Computed values

1. AlH(CH3)* on RuAl(100) (Al-terminated) with 13.0 F per nm² pre-adsorbed, 1.07 nm² cell: r²SCAN+rVV10//rev-vdW-DF2 (remark: the same calculation in rev-vdW-DF2 missed its lab check on clean surfaces; a bond is so stretched that an adsorbate may be little more than its pieces; the layer rearranges into a higher form than its reference, and a lower one may exist) formation energy (against Al(s) and CH4(g)) -3.17 eV
2. SiHI2 adsorbed on Co/Si-terminated CoSi(100) precovered with 3.2 Me-amd per nm², 1.56 nm² cell, Me-amd: N,N'-dimethylacetamidinate: RPBE//rev-vdW-DF2 (remark: the same calculation in rev-vdW-DF2 missed its lab check on clean surfaces; the layer has a lower arrangement that the search missed) formation energy (against HI(g), SiH4(g) and H2(g)) -0.25 eV
3. near-interface V_Si at SiO2/4H-SiC(11-20), 3.8 Å into the 4H-SiC from interface 1, at a site bonded to 4 C, Fermi level at the VBM of 4H-SiC, against Si: r²SCAN (remark: one site in one model; not checked against measurements) formation energy (charge -1) 8.46 eV, formation energy (charge -2) 10.48 eV, formation energy (charge -3) 13.00 eV, formation energy (charge -4) 16.03 eV
4. BH2 on Rh(111) precovered with C5HF6O2 (hfac) at 1.3 per nm², 1.57 nm² cell, hfac: hexafluoroacetylacetonate: RPBE//rev-vdW-DF2 (remark: the same calculation in rev-vdW-DF2 missed its lab check on clean surfaces) formation energy (against BH3(g) and H2(g)) -1.74 eV